amorphous indium zinc oxide with an atomic In:Zn ratio of 2:1, O atom (bonded to 2 In and 2 Zn; 3.60 Å from the defect) at an O vacancy (charge +2; the missing O was bonded to 3 In and 1 Zn; nearest metals In at 2.3 Å, In at 2.5 Å, In at 2.6 Å, In at 2.8 Å and Zn at 2.9 Å) by DFT (r2SCAN) (remark: such values missed their lab check; a learned potential made the glass; includes a lasting rearrangement of the glass) -> quadrupole coupling C_Q of ¹⁷O -2.36 MHz, field-gradient asymmetry η 0.68
a-In–Ga–Zn–O with cation ratio In:Ga:Zn = 3:2:1, O atom (bonded to 2 In and 1 Ga; 2.90 Å from the defect) at an O vacancy holding two H (charge 0; as two H on metals; the missing O was bonded to 1 In and 2 Ga; nearest metals Ga at 2.1 Å, In at 2.1 Å, Ga at 2.4 Å, Ga at 3.2 Å and In at 3.7 Å) by DFT (r2SCAN) (remark: such values missed their lab check; a learned potential made the glass) -> quadrupole coupling C_Q of ¹⁷O 3.88 MHz, field-gradient asymmetry η 0.74
amorphous indium gallium oxide with an atomic In:Ga ratio of 1:5, O atom (bonded to 1 In and 3 Ga; to 1 In and 2 Ga without the defect; 2.87 Å from the defect) at interstitial H (charge -1; as H on metal; nearest metals Ga at 1.5 Å, Ga at 2.6 Å, Ga at 2.7 Å, In at 2.8 Å and Ga at 3.1 Å) by LAK on r2SCAN geometries (remark: such values missed their lab check; a learned potential made the glass; usually not the lowest form at this charge; includes a lasting rearrangement of the glass) -> quadrupole coupling C_Q of ¹⁷O -2.03 MHz
amorphous gallium zinc oxide with an atomic Ga:Zn ratio of 1:1, O atom (bonded to 2 Ga and 1 Zn; 2.94 Å from the defect) at interstitial H (charge -1; as H on metal; nearest metals Ga at 1.6 Å, Zn at 2.1 Å, Ga at 2.9 Å, Zn at 3.0 Å and Zn at 3.3 Å) by HSE06 on r2SCAN geometries (remark: such values missed their lab check; a learned potential made the glass; usually not the lowest form at this charge) -> quadrupole coupling C_Q of ¹⁷O 5.93 MHz
amorphous indium gallium oxide with an atomic In:Ga ratio of 1:2, O atom (bonded to 1 In and 2 Ga; 2.63 Å from the defect) (the lower in coupling of 2 such) at an O vacancy holding two H (charge 0; as two H on metals; the missing O was bonded to 3 Ga; nearest metals Ga at 1.9 Å, Ga at 2.3 Å, Ga at 2.4 Å, Ga at 2.9 Å and Ga at 3.0 Å) by LAK on r2SCAN geometries (remark: such values missed their lab check; a learned potential made the glass) -> quadrupole coupling C_Q of ¹⁷O 3.69 MHz
a-In–Ga–Zn–O with cation ratio In:Ga:Zn = 2:3:1, O atom (bonded to 3 In and 1 Zn; 3.19 Å from the defect) at an O vacancy (charge 0; the missing O was bonded to 2 In and 2 Ga; nearest metals Ga at 1.7 Å, In at 1.9 Å, Ga at 2.6 Å, In at 2.7 Å and Ga at 3.6 Å) by DFT (r2SCAN) (remark: such values missed their lab check; a learned potential made the glass) -> quadrupole coupling C_Q of ¹⁷O -2.46 MHz, field-gradient asymmetry η 0.55
a-InGaZnO₄ (cooling rate 3 K/ps), O atom (bonded to 2 In and 2 Ga; 3.37 Å from the defect) at an O vacancy holding two H (charge 0; as two H on metals; the missing O was bonded to 2 In and 2 Zn; nearest metals In at 2.0 Å, Zn at 2.0 Å, Zn at 2.2 Å, In at 2.7 Å and Ga at 3.3 Å) by HSE06 on r2SCAN geometries (remark: such values missed their lab check; a learned potential made the glass) -> quadrupole coupling C_Q of ¹⁷O -2.00 MHz
amorphous indium gallium oxide with an atomic In:Ga ratio of 2:1, O atom (neighbours Ga at 1.99 Å (which has 4 O), In at 2.16 Å (5 O), In at 2.20 Å (5 O), In at 2.28 Å (4 O); 3.99 Å from the defect) at an O vacancy (charge 0; the missing O was bonded to 3 In; nearest metals In at 1.7 Å, In at 2.0 Å, In at 2.2 Å, In at 3.2 Å and In at 3.3 Å) by HSE06 on r2SCAN geometries (remark: such values missed their lab check; a learned potential made the glass) -> quadrupole coupling C_Q of ¹⁷O -3.73 MHz, field-gradient asymmetry η 0.59
a-In–Ga–Zn–O with cation ratio In:Ga:Zn = 1:4:1, O atom (bonded to 1 In, 2 Ga and 1 Zn; 3.81 Å from the defect) at interstitial H (charge +1; as a hydroxyl; nearest metals Ga at 2.5 Å, Ga at 2.6 Å, Ga at 2.6 Å, Ga at 3.1 Å and Ga at 3.2 Å) by LAK on r2SCAN geometries (remark: such values missed their lab check; a learned potential made the glass) -> quadrupole coupling C_Q of ¹⁷O 2.27 MHz
amorphous gallium zinc oxide with an atomic Ga:Zn ratio of 5:1, O atom (neighbours Ga at 1.85 Å (which has 4 O), Ga at 1.94 Å (5 O), Zn at 2.08 Å (4 O); 2.45 Å from the defect) at interstitial H (charge -1; as H on metal; nearest metals Ga at 1.6 Å, Zn at 1.9 Å, Ga at 3.0 Å, Ga at 3.2 Å and Ga at 3.2 Å) by LAK on r2SCAN geometries (remark: such values missed their lab check; a learned potential made the glass; usually not the lowest form at this charge) -> quadrupole coupling C_Q of ¹⁷O 4.51 MHz, field-gradient asymmetry η 0.77
amorphous Ga-Zn oxide (Ga:Zn = 1:5), O atom (bonded to 3 Zn; 3.16 Å from the defect) at interstitial H (charge -1; as a hydroxyl; nearest metals Ga at 2.4 Å, Zn at 2.6 Å, Zn at 2.7 Å, Zn at 2.8 Å and Zn at 2.8 Å) by LAK on r2SCAN geometries (remark: such values missed their lab check; a learned potential made the glass; metals trap two of the electrons, and in HSE06 such forms are almost never as stable as charge +1; includes a lasting rearrangement of the glass) -> quadrupole coupling C_Q of ¹⁷O 3.64 MHz
amorphous gallium zinc oxide with an atomic Ga:Zn ratio of 2:1, O atom (bonded to 2 Ga and 1 Zn at 1.82 to 1.98 Å) (the lower in coupling of 2 such), defect-free quenched configuration #3 by LAK on r2SCAN geometries (remark: such values missed their lab check; a learned potential made the glass; the sign means little, as η is near 1) -> quadrupole coupling C_Q of ¹⁷O -4.00 MHz